{"compound": "Cs3CdBr5", "space_group": "I4/mcm", "method": "PBEsol", "formation energy [eV/atom]": -1.64}
{"compound": "MnFe2Co9", "space_group": "P4/mmm", "method": "MACE-MPA-0 (machine-learned potential)", "formation energy [eV/atom]": 0.02}
{"compound": "NaBr", "space_group": "P63/mmc", "system": "started as wurtzite", "method": "PBE", "formation energy [eV/atom]": -1.63, "lab value": "NaBr (Fm-3m): formation enthalpy = -361.41 kJ/mol (single crystal, 298.15 K, solution calorimetry)"}
{"compound": "HfZr3S8", "space_group": "C222", "method": "PBE", "formation energy [eV/atom]": -1.49}